crystal, symmetry, case, functional, remark, result
triclinic Pb4AsI5, No. 2, "neutral missing lead atom (V_{Pb}) (next to 1 As and 5 I), simulation box of 30 atoms", DFT (r2SCAN), -, average nearest-neighbor outward relaxation at the defect site -0.032 Å; greatest distance moved by any host atom 0.196 Å
In3Ga2AlP6, Pm, "neutral P vacancy (site 1 of 6), 24-atom cell", DFT (PBEsol), -, average nearest-neighbor outward relaxation at the defect site -0.234 Å; greatest distance moved by any host atom 0.522 Å
trigonal Zn3Hg2MgTe6, No. 156, "neutral missing zinc atom (V_{Zn}) (site 3 of 3), simulation box of 48 atoms", DFT (r2SCAN), -, average nearest-neighbor outward relaxation at the defect site -0.119 Å; greatest distance moved by any host atom 0.362 Å
tetragonal AlTa4S8, No. 119, "neutral missing sulfur atom (V_{S}) (3-fold site), simulation box of 26 atoms", DFT (r2SCAN), -, average nearest-neighbor outward relaxation at the defect site -0.140 Å; greatest distance moved by any host atom 0.142 Å
HfTiNi2Cu2Ga2, P-4m2, "neutral Cu vacancy, 32-atom cell", DFT (r2SCAN), doubtful: the result may have an error that comes from the set-up or the analysis, average nearest-neighbor outward relaxation at the defect site -0.043 Å
Hf3Ta4C7, C2/m, "neutral Ta vacancy (site 2 of 2), 42-atom cell", DFT (r2SCAN), -, average nearest-neighbor outward relaxation at the defect site 0.050 Å; greatest distance moved by any host atom 0.115 Å
tetragonal AlCu2Pt4Ru, No. 123, "neutral missing copper atom (V_{Cu}) (next to 8 Pt and 4 Ru), simulation box of 32 atoms", DFT (r2SCAN), -, average nearest-neighbor outward relaxation at the defect site -0.035 Å; greatest distance moved by any host atom 0.041 Å
tetragonal Pt12Mg3Ge, No. 123, "neutral magnesium-on-platinum antisite defect (Mg_{Pt}) (site 3 of 5), simulation box of 32 atoms", DFT (r2SCAN), -, average nearest-neighbor outward relaxation at the defect site -0.011 Å; greatest distance moved by any host atom 0.049 Å
orthorhombic molybdenum tribromide, No. 59, "neutral missing bromine atom (V_{Br}) (site 3 of 4), simulation box of 32 atoms", rVV10, -, average nearest-neighbor outward relaxation at the defect site -0.028 Å; greatest distance moved by any host atom 0.242 Å
orthorhombic Ga6Ti5Hf, No. 71, "neutral missing titanium atom (V_{Ti}) (site 1 of 3), simulation box of 36 atoms", DFT (r2SCAN), -, average nearest-neighbor outward relaxation at the defect site -0.032 Å; greatest distance moved by any host atom 0.077 Å
hexagonal Ga3Ti7Hf3Sb3, No. 189, "neutral gallium-on-antimony antisite defect (Ga_{Sb}), simulation box of 32 atoms", DFT (r2SCAN), -, average nearest-neighbor outward relaxation at the defect site -0.056 Å; greatest distance moved by any host atom 0.091 Å
rhombohedral ordered In0.375Ga0.625As, No. 160, "neutral missing arsenic atom (V_{As}) (site 3 of 8), simulation box of 48 atoms", DFT (r2SCAN), "doubtful: the cells may differ in a second way, such as a distortion that only some of them made, so their differences needn't come from the stated change", average nearest-neighbor outward relaxation at the defect site -0.168 Å; greatest distance moved by any host atom 0.625 Å
monoclinic MnLi2I5, No. 8, "neutral missing iodine atom (V_{I}) (site 1 of 4), simulation box of 32 atoms", DFT (r2SCAN), -, average nearest-neighbor outward relaxation at the defect site 1.162 Å; greatest distance moved by any host atom 1.371 Å
cubic Mn4VZr, No. 216, "neutral vanadium-on-zirconium antisite defect, simulation box of 24 atoms", DFT (r2SCAN), doubtful, average nearest-neighbor outward relaxation at the defect site -0.047 Å; greatest distance moved by any host atom 0.066 Å
hexagonal In3Zr5, No. 193, "neutral missing zirconium atom (V_{Zr}) (8-fold site), simulation box of 32 atoms", DFT (r2SCAN), -, average nearest-neighbor outward relaxation at the defect site -0.116 Å; greatest distance moved by any host atom 0.138 Å
monoclinic AlIn5As6, No. 5, "neutral arsenic-on-indium antisite defect (As_{In}) (site 4 of 5), simulation box of 36 atoms", DFT (r2SCAN), -, average nearest-neighbor outward relaxation at the defect site -0.009 Å; greatest distance moved by any host atom 0.020 Å
monoclinic SnTi2ZrSe8, No. 12, "neutral tin-on-titanium antisite defect (Sn_{Ti}), simulation box of 36 atoms", r²SCAN+D3(BJ), -, average nearest-neighbor outward relaxation at the defect site 0.118 Å; greatest distance moved by any host atom 0.151 Å
NiCu15, P-6m2, "neutral Cu vacancy (site 3 of 5), 48-atom cell", DFT (r2SCAN), -, average nearest-neighbor outward relaxation at the defect site -0.026 Å; greatest distance moved by any host atom 0.035 Å
orthorhombic Al8Cu4La, No. 71, "neutral missing copper atom (V_{Cu}), simulation box of 26 atoms", DFT (r2SCAN), -, average nearest-neighbor outward relaxation at the defect site -0.025 Å; greatest distance moved by any host atom 0.068 Å
monoclinic Zr8C4O3, No. 12, "neutral missing oxygen atom (V_{O}) (site 1 of 2), simulation box of 30 atoms", DFT (r2SCAN), -, average nearest-neighbor outward relaxation at the defect site 0.009 Å; greatest distance moved by any host atom 0.038 Å
monoclinic Sn4Cu6Ag5Ni, No. 6, "neutral missing tin atom (V_{Sn}) (next to 8 Ag and 4 Cu), simulation box of 32 atoms", DFT (PBEsol), -, average nearest-neighbor outward relaxation at the defect site -0.109 Å; greatest distance moved by any host atom 0.444 Å
SnGe6, R-3m, "neutral Ge vacancy (site 3 of 6), 42-atom cell", DFT (r2SCAN), -, average nearest-neighbor outward relaxation at the defect site -0.252 Å; greatest distance moved by any host atom 0.382 Å
monoclinic Pb7S3Se4, No. 12, "neutral selenium-on-sulfur antisite defect (Se_{S}) (site 2 of 2), simulation box of 28 atoms", DFT (r2SCAN), -, average nearest-neighbor outward relaxation at the defect site 0.055 Å; greatest distance moved by any host atom 0.064 Å
trigonal Al2Cu3Ti5, No. 156, "neutral aluminum-on-titanium antisite defect (Al_{Ti}) (site 2 of 5), simulation box of 40 atoms", DFT (r2SCAN), -, average nearest-neighbor outward relaxation at the defect site -0.028 Å; greatest distance moved by any host atom 0.180 Å
tetragonal AgNiCa2C, No. 123, "neutral carbon-on-nickel antisite defect (C_{Ni}), simulation box of 30 atoms", DFT (r2SCAN), -, average nearest-neighbor outward relaxation at the defect site -0.436 Å; greatest distance moved by any host atom 0.436 Å
rhombohedral GaPt3Sc4, No. 166, "neutral missing platinum atom (V_{Pt}) (8-fold site), simulation box of 32 atoms", DFT (r2SCAN), -, average nearest-neighbor outward relaxation at the defect site -0.025 Å; greatest distance moved by any host atom 0.104 Å
tetragonal Sn4Cu3AgCa2, No. 115, "neutral copper-on-tin antisite defect (Cu_{Sn}) (site 1 of 3), simulation box of 30 atoms", DFT (r2SCAN), -, average nearest-neighbor outward relaxation at the defect site -0.090 Å; greatest distance moved by any host atom 0.138 Å
tetragonal InAgAu, No. 107, "neutral missing indium atom (V_{In}), simulation box of 27 atoms", DFT (r2SCAN), -, average nearest-neighbor outward relaxation at the defect site -0.114 Å; greatest distance moved by any host atom 0.439 Å
triclinic Nb4Ti2CN5, No. 1, "neutral missing niobium atom (V_{Nb}) (site 1 of 4), simulation box of 36 atoms", DFT (r2SCAN), -, average nearest-neighbor outward relaxation at the defect site 0.041 Å; greatest distance moved by any host atom 0.179 Å
tetragonal ZnAuPd2, No. 123, "neutral gold-on-zinc antisite defect (Au_{Zn}), simulation box of 32 atoms", DFT (r2SCAN), -, average nearest-neighbor outward relaxation at the defect site 0.097 Å; greatest distance moved by any host atom 0.097 Å
monoclinic In3Sc4YN8, No. 12, "neutral missing nitrogen atom (V_{N}) (next to 2 In and 4 Sc), simulation box of 32 atoms", DFT (r2SCAN), -, average nearest-neighbor outward relaxation at the defect site 0.043 Å; greatest distance moved by any host atom 0.154 Å
langasite-type Mn3Pb3P2TeO14, -, "neutral tellurium-on-lead antisite defect (Te_{Pb}), simulation box of 46 atoms", hybrid DFT (HSE06), not the ground state, average nearest-neighbor outward relaxation at the defect site -0.048 Å; greatest distance moved by any host atom 1.266 Å